formula & space group & case & method & remark & result \\
\hline
trigonal Cs$_{2}$AgRhCl$_{6}$ & P$\bar{3}$m1 & -2% biaxial strain in the (10-10) plane & r²SCAN & without LO-TO splitting & highest-frequency Γ mode without LO–TO splitting 299 cm^-1 \\
Nb3V2Cr & Cmmm & +1.2% biaxial strain in the (001) plane & HSE06 & - & volume per atom 15.4 Å3/atom \\